Computed values

Task: estimate the MS0 result for Cd4PbSe2Te3 in I-4m2.
Answer: effective mass of electrons 0.19 m_e

Task: estimate the r2SCAN result for GeO4Zr in P4/nbm.
Answer: effective mass of electrons 1.20 m_e

Task: estimate the r²SCAN+rVV10 result for CaMn2NbO6 in P1 (remark: doubtful).
Answer: effective mass of electrons 3.71 m_e

Q: What does r2SCAN give for MoO12W3 in I4mm (under 12 GPa) (remark: doubtful)?
A: The effective mass of electrons is 0.26 m_e.

Task: estimate the vdW-DF2 result for TaNbN2 in Imm2.
Answer: effective mass of electrons 0.52 m_e

Task: estimate the r2SCAN result for CoLiSiZr in F-43m (in the LiZrIrSi lattice) (remark: doubtful).
Answer: effective mass of electrons 2.34 m_e

Task: estimate the N12 result for C2N2S2Se in Pnma (under 1.5 GPa).
Answer: effective mass of electrons 0.75 m_e

Q: What does r²SCAN+rVV10 give for CF4 in Cmc2_1 (under 1 GPa)?
A: The effective mass of electrons is 0.66 m_e.

Task: estimate the HISS result for Al2GeMnO6 in R3.
Answer: effective mass of electrons 0.41 m_e

Q: What does mBJ give for AlGa3O8Zn2 in R-3m (shear strain of +5.4% between the [1-100] and [0001] directions)?
A: The effective mass of electrons is 0.36 m_e.

Q: What does PBEsol give for Br2F4K2Zr in I4/mmm (remark: doubtful)?
A: The effective mass of electrons is 4.17 m_e.

Q: What does rVV10 give for FITeZr in P1?
A: The effective mass of electrons is 0.52 m_e.

Q: What does HISS give for CuLa3S7Zr in P6_3 (ε_biax = -1.2% in the (10-10) plane)?
A: The effective mass of electrons is 0.66 m_e.

Task: estimate the PBEsol result for Mg3N2 in P-3m1.
Answer: effective mass of electrons 0.17 m_e

Task: estimate the r2SCAN result for AsPPb2Rb2 in R3m (in the Cs2Pb2AsP lattice).
Answer: effective mass of electrons 0.32 m_e

Task: estimate the HLE17 result for KNaTlPO4 in I-4.
Answer: effective mass of electrons 0.99 m_e

Task: estimate the HSE06+D3(BJ) result for S2Sb2Se in R-3m.
Answer: effective mass of electrons 0.19 m_e

Q: What does LDA give for Zn2As2O7 in P-1?
A: The effective mass of electrons is 0.30 m_e.

Task: estimate the r²SCAN+D3(BJ) result for tellurite (O2Te).
Answer: effective mass of electrons 0.52 m_e

Q: What does PBEsol give for H2LuO2S2Y in Pm?
A: The effective mass of electrons is 1.47 m_e.

Task: estimate the LDA result for MgMoN2 in P63/mmc (-0.5% uniaxial strain along [11-20]).
Answer: effective mass of electrons 0.59 m_e

Q: What does r2SCAN give for Cs3TcO4 in I-42m?
A: The effective mass of electrons is 1.23 m_e.

Q: What does MS2 give for Cs3NaSe4 in Immm?
A: The effective mass of electrons is 0.40 m_e.

Task: estimate the optB88-vdW result for Pb7S2Se2Te3 in R-3m (remark: doubtful).
Answer: effective mass of electrons 0.14 m_e